At the r²SCAN with a full core hole level, an O atom (neighbours Ga at 1.82 Å (which has 4 O), Ga at 1.86 Å (5 O), In at 2.25 Å (6 O)) in amorphous indium gallium zinc oxide with an atomic ratio of In:Ga:Zn = 1:3:2 (no defects, quench #1, broadening = 1 eV, energy calibrated to expt. ZnO peak) (remark: such values missed their lab check; a learned potential made the glass) shows an onset of the O K-edge absorption (where the cross-section reaches 0.25 Mb) of 532.46 eV, a centroid of the O K-edge absorption (over 528 to 548 eV) of 538.49 eV, a peak energy of the O K-edge absorption (1st of 5 peaks) of 534.1 eV, a peak energy of the O K-edge absorption (2nd of 5 peaks) of 535.7 eV, a peak energy of the O K-edge absorption (3rd of 5 peaks) of 538.0 eV and a peak energy of the O K-edge absorption (4th of 5 peaks) of 540.7 eV. At the LAK with a full core hole on r²SCAN geometries level, an O atom (of a hydroxyl; neighbours In at 2.19 Å (which has 6 O), In at 2.20 Å (6 O); H at 0.965 Å; 0.97 Å from the defect) at interstitial H (charge +1; as a hydroxyl; nearest metals In at 2.7 Å, In at 2.7 Å, Ga at 2.9 Å, In at 3.6 Å and Ga at 4.0 Å) in low-density a-InGaZnO4 (ρ = 5.53 g/cm³) (1 eV broadening, energies calibrated against the measured ZnO peak) (remark: such values missed their lab check; a learned potential made the glass) shows an onset of the O K-edge absorption (where the cross-section reaches 0.25 Mb) of 532.54 eV, a centroid of the O K-edge absorption (over 528 to 548 eV) of 539.06 eV, a peak energy of the O K-edge absorption (1st of 4 peaks) of 534.3 eV, a peak energy of the O K-edge absorption (2nd of 4 peaks) of 537.6 eV, a peak energy of the O K-edge absorption (3rd of 4 peaks) of 539.7 eV and a peak energy of the O K-edge absorption (4th of 4 peaks) of 544.7 eV. At the r²SCAN with a full core hole level, an O atom (neighbours Zn at 2.02 Å (which has 4 O), Zn at 2.06 Å (4 O), In at 2.20 Å (6 O)) in amorphous indium gallium zinc oxide with an atomic ratio of In:Ga:Zn = 5:1:3 (no defects, quench #3, broadening = 1 eV, energy calibrated to expt. ZnO peak) (remark: such values missed their lab check; a learned potential made the glass) shows an onset of the O K-edge absorption (where the cross-section reaches 0.25 Mb) of 530.85 eV, a centroid of the O K-edge absorption (over 528 to 548 eV) of 538.22 eV, a peak energy of the O K-edge absorption (1st of 3 peaks) of 533.1 eV, a peak energy of the O K-edge absorption (2nd of 3 peaks) of 536.6 eV and a peak energy of the O K-edge absorption (3rd of 3 peaks) of 541.1 eV. At the r²SCAN with a full core hole level, an O atom (of a hydroxyl; neighbours Zn at 2.16 Å (which has 5 O), In at 2.20 Å (6 O), In at 2.26 Å (6 O); H at 0.977 Å; 0.98 Å from the defect) at interstitial H (charge +1; as a hydroxyl; nearest metals Zn at 2.5 Å, Zn at 2.5 Å, In at 2.6 Å, Zn at 2.7 Å and In at 2.7 Å) in amorphous indium gallium zinc oxide with an atomic ratio of In:Ga:Zn = 1:1:4 (1 eV broadening, energies calibrated against the measured ZnO peak) (remark: such values missed their lab check; a learned potential made the glass; includes a lasting rearrangement of the glass) shows an onset of the O K-edge absorption (where the cross-section reaches 0.25 Mb) of 533.26 eV, a centroid of the O K-edge absorption (over 528 to 548 eV) of 539.27 eV, a peak energy of the O K-edge absorption (1st of 3 peaks) of 535.5 eV, a peak energy of the O K-edge absorption (2nd of 3 peaks) of 539.4 eV and a peak energy of the O K-edge absorption (3rd of 3 peaks) of 545.8 eV. According to LAK with a full core hole on r²SCAN geometries, an O atom (neighbours Ga at 1.85 Å (which has 4 O), Zn at 1.94 Å (4 O), Zn at 1.99 Å (5 O)) in amorphous indium gallium zinc oxide with an atomic ratio of In:Ga:Zn = 5:1:6 (no defects, quench #2, broadening = 1 eV, energy calibrated to expt. ZnO peak) (remark: such values missed their lab check; a learned potential made the glass) has an onset of the O K-edge absorption (where the cross-section reaches 0.25 Mb) of 532.33 eV, a centroid of the O K-edge absorption (over 528 to 548 eV) of 538.24 eV, a peak energy of the O K-edge absorption (1st of 2 peaks) of 534.7 eV and a peak energy of the O K-edge absorption (2nd of 2 peaks) of 539.1 eV. According to r²SCAN with half a core hole, an O atom (neighbours Ga at 1.84 Å (which has 5 O), Zn at 1.91 Å (4 O), Zn at 1.97 Å (4 O)) in amorphous indium gallium zinc oxide with an atomic ratio of In:Ga:Zn = 1:1:2 (no defects, quench #3, broadening = 1 eV, energy calibrated to expt. ZnO peak) (remark: such values missed their lab check; a learned potential made the glass) has an onset of the O K-edge absorption (where the cross-section reaches 0.25 Mb) of 532.11 eV, a centroid of the O K-edge absorption (over 528 to 548 eV) of 539.03 eV, a peak energy of the O K-edge absorption (1st of 4 peaks) of 534.1 eV, a peak energy of the O K-edge absorption (2nd of 4 peaks) of 536.9 eV, a peak energy of the O K-edge absorption (3rd of 4 peaks) of 541.0 eV and a peak energy of the O K-edge absorption (4th of 4 peaks) of 545.7 eV. According to r²SCAN with half a core hole, an O atom (of a hydroxyl; neighbours Ga at 1.92 Å (which has 5 O), Zn at 2.07 Å (4 O), In at 2.52 Å (5 O); H at 0.992 Å; 0.99 Å from the defect) at interstitial H (charge +1; as a hydroxyl; nearest metals Zn at 2.3 Å, Ga at 2.4 Å, Zn at 2.7 Å, In at 2.8 Å and Ga at 2.9 Å) in amorphous indium gallium zinc oxide with an atomic ratio of In:Ga:Zn = 3:1:2 (1 eV broadening, energies calibrated against the measured ZnO peak) (remark: such values missed their lab check; a learned potential made the glass) has an onset of the O K-edge absorption (where the cross-section reaches 0.25 Mb) of 534.53 eV, a centroid of the O K-edge absorption (over 528 to 548 eV) of 540.14 eV, a peak energy of the O K-edge absorption (1st of 2 peaks) of 539.5 eV and a peak energy of the O K-edge absorption (2nd of 2 peaks) of 541.4 eV. According to r²SCAN with half a core hole, an O atom (neighbours In at 2.02 Å (which has 4 O), In at 2.08 Å (6 O), Zn at 2.14 Å (5 O)) in amorphous indium gallium zinc oxide with an atomic ratio of In:Ga:Zn = 2:1:2 (no defects, quench #2, broadening = 1 eV, energy calibrated to expt. ZnO peak) (remark: such values missed their lab check; a learned potential made the glass) has an onset of the O K-edge absorption (where the cross-section reaches 0.25 Mb) of 530.29 eV, a centroid of the O K-edge absorption (over 528 to 548 eV) of 538.37 eV, a peak energy of the O K-edge absorption (1st of 4 peaks) of 532.7 eV, a peak energy of the O K-edge absorption (2nd of 4 peaks) of 535.9 eV, a peak energy of the O K-edge absorption (3rd of 4 peaks) of 538.9 eV and a peak energy of the O K-edge absorption (4th of 4 peaks) of 546.2 eV. According to r²SCAN with half a core hole, the O atom (of those within 4 Å) whose 1s level changes most at an O vacancy (charge +2) in amorphous In-Zn oxide (In:Zn = 1:3) (remark: such values missed their lab check; a learned potential made the glass; some sites include a lasting rearrangement of the glass) has an onset of the O K-edge absorption (where the cross-section reaches 0.25 Mb, with 1 eV broadening, calibrated to ZnO's measured peak, mean over the 3 sites where it's bonded to 4 Zn) of 531.22 eV, a centroid of the O K-edge absorption (over 528 to 548 eV, with 1 eV broadening, calibrated to ZnO's measured peak, mean over 16 sites) of 538.60 eV, a centroid of the O K-edge absorption (over 528 to 548 eV, with 1 eV broadening, calibrated to ZnO's measured peak, lowest of 16 sites) of 537.99 eV, a centroid of the O K-edge absorption (over 528 to 548 eV, with 1 eV broadening, calibrated to ZnO's measured peak, highest of 16 sites) of 539.09 eV, a scatter (1σ) of the centroid of the O K-edge absorption (over 16 sites) of 0.31 eV and a centroid of the O K-edge absorption (over 528 to 548 eV, with 1 eV broadening, calibrated to ZnO's measured peak, mean over the 4 sites where it's bonded to 2 In and 2 Zn) of 538.35 eV. According to r²SCAN with half a core hole, an O atom (of a hydroxyl; neighbours In at 2.20 Å (which has 6 O), Zn at 2.23 Å (4 O), In at 2.33 Å (6 O); H at 0.974 Å; 0.97 Å from the defect) at interstitial H (charge +1; as a hydroxyl; nearest metals In at 2.6 Å, Zn at 2.6 Å, In at 2.7 Å, In at 2.8 Å and Ga at 3.2 Å) in amorphous indium gallium zinc oxide with an atomic ratio of In:Ga:Zn = 4:1:1 (1 eV broadening, energies calibrated against the measured ZnO peak) (remark: such values missed their lab check; a learned potential made the glass) has an onset of the O K-edge absorption (where the cross-section reaches 0.25 Mb) of 533.42 eV, a centroid of the O K-edge absorption (over 528 to 548 eV) of 539.53 eV, a peak energy of the O K-edge absorption (1st of 3 peaks) of 536.4 eV, a peak energy of the O K-edge absorption (2nd of 3 peaks) of 539.8 eV and a peak energy of the O K-edge absorption (3rd of 3 peaks) of 546.5 eV. At the r²SCAN with a full core hole level, an O atom (of a hydroxyl; neighbours Ga at 1.90 Å (which has 4 O), Ga at 1.97 Å (5 O); H at 0.971 Å; 0.97 Å from the defect) at interstitial H (charge +1; as a hydroxyl; nearest metals Ga at 2.4 Å, Ga at 2.4 Å, Zn at 2.4 Å, Ga at 2.7 Å and Zn at 2.8 Å) in amorphous indium gallium zinc oxide with an atomic ratio of In:Ga:Zn = 1:2:1 (1 eV broadening, energies calibrated against the measured ZnO peak) (remark: such values missed their lab check; a learned potential made the glass) shows an onset of the O K-edge absorption (where the cross-section reaches 0.25 Mb) of 534.32 eV, a centroid of the O K-edge absorption (over 528 to 548 eV) of 539.40 eV and a peak energy of the O K-edge absorption (the only peak) of 536.4 eV. According to r²SCAN with half a core hole, an O atom (neighbours Zn at 1.92 Å (which has 4 O), Zn at 1.95 Å (5 O), Zn at 1.98 Å (4 O), In at 2.09 Å (5 O)) in amorphous In-Zn oxide (In:Zn = 1:1) (defect-free, quenched sample 3, 1 eV broadening, energy scale calibrated to ZnO's measured peak) (remark: such values missed their lab check; a learned potential made the glass) has an onset of the O K-edge absorption (where the cross-section reaches 0.25 Mb) of 532.31 eV, a centroid of the O K-edge absorption (over 528 to 548 eV) of 539.01 eV and a peak energy of the O K-edge absorption (the only peak) of 537.3 eV.